First-principles data

Task: estimate the MS2 result for rhombohedral Al6TeO12 (R-3).
Answer: electron effective mass 0.48 m_e

Task: estimate the r2SCAN+rVV10 result for triclinic C4H5BrClN3 (P-1) (ε_biax = +4.5% in the (001) plane).
Answer: electron effective mass 3.18 m_e

Q: What does SCAN give for La2Zr2O7 (Fd-3m) (+2% biaxial strain in the (001) plane, other dimensions held)?
A: The electron effective mass is 1.01 m_e.

Task: estimate the MS2 result for monoclinic Al7P6Sb (Cm) (P = 2 GPa) (remark: doubtful).
Answer: electron effective mass 0.32 m_e

Q: What does r2SCAN+D4 give for orthorhombic GaSCl (Amm2) (ε_biax = +0.75% in the (001) plane)?
A: The electron effective mass is 0.32 m_e.

Q: What does TASK give for monoclinic Li2HgSiSTe3 (Cm) (remark: doubtful)?
A: The electron effective mass is 0.24 m_e.

Task: estimate the WC result for tetragonal Ba2TiSnO6 (P4/mmm) (+5.4% shear, axes [001] and [110]).
Answer: electron effective mass 0.39 m_e

Task: estimate the r2SCAN+rVV10 result for monoclinic Si2H12B2N2 (P21/c).
Answer: electron effective mass 0.91 m_e

Q: What does TASK give for monoclinic RaSrO4 (C2/m) (P = 12 GPa)?
A: The electron effective mass is 0.54 m_e.

Q: What does r2SCAN give for HfPtO4 (I41md)?
A: The electron effective mass is 1.03 m_e.

Task: estimate the HSE06+D3(BJ) result for orthorhombic C16H8Te3 (P212121) (remark: doubtful).
Answer: electron effective mass 3.90 m_e

Q: What does HLE17 give for cubic BiTlF6 (Fm-3m) (+2.4% [001] uniaxial strain, lateral dimensions fixed)?
A: The electron effective mass is 0.51 m_e.